DFT results

a free-standing (111) film of 2 cation layers cut from polar orthorhombic (Pca21) ZrO2, polar axis c, with 1 × (F⁻ added on the positive face and O replaced by F on the negative face) per 46 Å² cell
functional: r²SCAN+rVV10
remark: not checked against measurements
average bond length of 2-fold coordinated F at the negative polar surface: 2.19 Å
average Bader charge of F bonded to 2 cations at the negative polar face: -0.79 e
average bond length of 2-fold coordinated O at the negative polar surface: 2.00 Å
average Bader charge of O bonded to 2 cations at the negative polar face: -1.27 e
average bond length of 3-fold coordinated O at the negative polar surface: 2.16 Å
average Bader charge of O bonded to 3 cations at the negative polar face: -1.33 e